Calculated properties

Mn₅Ir(10-10) surface in P-62m, 15.1 Å film by r2SCAN → E_vac − E_F 4.39 eV
Sc₂RuNi(110) surface in Fm-3m, 4.4 Å film by HISS (remark: doubtful) → E_vac − E_F 3.69 eV
In2TeMoO8 in Cmmm, (100) surface, 10.1 Å film by r2SCAN+SOC → E_vac − E_F 6.80 eV
Co₈Cu(001) surface in I4/mmm, 7.0 Å film by HSE06 (remark: doubtful: the k-mesh, or the interpolation on it, may be too coarse) → E_vac − E_F 4.15 eV
Hf₂NbGa, (110) film, about 7 Å thick, with Zn for the outermost Ga by PBEsol → E_vac − E_F 4.36 eV
CuNb₂Se₆, sheet by r2SCAN+rVV10 → E_vac − E_F 5.27 eV
Sr₂AgGa(010) surface in Amm2, 6.8 Å film by HISS → E_vac − E_F 3.02 eV
Rh₃Zn₂Sb(11-20) surface in P-3m1, 8.7 Å film by PBEsol → E_vac − E_F 4.90 eV
Ca₂AuGe₂(010) surface in C2/m, 4.4 Å film by r2SCAN+SOC → E_vac − E_F 2.98 eV
Ti₄CN₃(010) surface in P2/c, 12.0 Å film by r2SCAN → E_vac − E_F 2.91 eV
InGe6Te8 in R-3, sheet, 2 layers by r2SCAN → E_vac − E_F 5.10 eV
Ca₄Al₂N, (110) film, about 8 Å thick (on the ordered crystal's own axes) by r2SCAN → E_vac − E_F 2.71 eV
fcc Ir(311) surface in Fm-3m, 10.4 Å film by LDA → E_vac − E_F 5.37 eV; vs measured: Ir (fcc (A1), Fm-3m): work function 5.4 eV
V₂FeGa(110) surface in Ama2, 3.7 Å film by r2SCAN → E_vac − E_F 4.35 eV
Nb₂C(10-10) surface in P-3m1, 8.1 Å film by LDA → E_vac − E_F 3.58 eV
TaRu2Ge, (100) film, about 8 Å thick (on the ordered crystal's own axes), with Cu for the outermost Ru by PBEsol → E_vac − E_F 4.42 eV